Q: What does GFN1-xTB (tight binding) give for ordered AlP0.5As0.5 (No. 160) ((0001) plane strained biaxially by +2.4%, remaining dimensions unchanged)?
A: The ΔE vs. the undeformed cell is 12.00 meV atom⁻¹ and the mean in-plane stress σ_∥ (positive = tensile) is 3.502 GPa.

Q: What does DFT-PBE give for B2AsSb (P-4m2) (+2% biaxial strain in the (001) plane, other dimensions held)?
A: The ΔE vs. the undeformed cell is 9.819 meV atom⁻¹ and the mean in-plane stress σ_∥ (positive = tensile) is 4.976 GPa.

Q: What does DFT-PBEsol give for anti-Ruddlesden-Popper Ca4Sb2O (No. 139) (-1% (001) biaxial strain)?
A: The ΔE vs. the undeformed cell is 2.055 meV atom⁻¹ and the mean in-plane stress σ_∥ (positive = tensile) is -1.269 GPa.

Task: estimate the MACE-MPA-0 (machine-learned potential) result for Mn5C2 (No. 15) (+1.5% (001) biaxial strain).
Answer: ΔE vs. the undeformed cell 4.439 meV atom⁻¹ and mean in-plane stress σ_∥ (positive = tensile) 5.154 GPa

Q: What does DFT-PBEsol give for alpha-GeTe (No. 160) (+1.5% (0001) biaxial strain)?
A: The ΔE vs. the undeformed cell is 3.478 meV atom⁻¹ and the mean in-plane stress σ_∥ (positive = tensile) is 1.440 GPa.

Q: What does MACE-MPA-0 (machine-learned potential) give for ordered In0.5Al0.5Sb (No. 115) ((001) plane strained biaxially by -2.25%, remaining dimensions unchanged)?
A: The ΔE vs. the undeformed cell is 11.03 meV atom⁻¹ and the mean in-plane stress σ_∥ (positive = tensile) is -2.521 GPa.

Q: What does MACE-MPA-0 (machine-learned potential) give for NbNiAl2 (No. 119) (+2% axial strain in the [100] direction)?
A: The ΔE vs. the undeformed cell is 0.240 meV atom⁻¹ and the axial stress under uniaxial loading (tensile positive) is 0.339 GPa.

Q: What does PET-OMat-S (machine-learned potential) give for CsRbFe4As4 (No. 65) ((100) plane strained biaxially by -3.6%, remaining dimensions unchanged)?
A: The ΔE vs. the undeformed cell is 17.09 meV atom⁻¹ and the mean in-plane stress σ_∥ (positive = tensile) is -3.934 GPa.

Q: What does PET-OMat-S (machine-learned potential) give for CoCdSb2S2 (No. 6) ((001) plane strained biaxially by -3%, remaining dimensions unchanged)?
A: The ΔE vs. the undeformed cell is 21.17 meV atom⁻¹ and the mean in-plane stress σ_∥ (positive = tensile) is -5.690 GPa.

Task: estimate the GFN1-xTB (tight binding) result for InGa5As6 (Pmm2) (+6.75% shear strain between [001] and [100]).
Answer: ΔE vs. the undeformed cell 11.75 meV atom⁻¹ and shearing stress 2.369 GPa

Q: What does DFT-PBEsol give for SnSi2Ge3 (Imm2) (+1% uniaxial strain along [001], other dimensions held)?
A: The ΔE vs. the undeformed cell is 0.789 meV atom⁻¹ and the axial stress under uniaxial loading (tensile positive) is 1.162 GPa.

Task: estimate the PET-OMAD-S (machine-learned potential) result for Sn3SiO8 (C2/m) (+1% biaxial strain in the (001) plane).
Answer: ΔE vs. the undeformed cell 2.044 meV atom⁻¹ and mean in-plane stress σ_∥ (positive = tensile) 2.952 GPa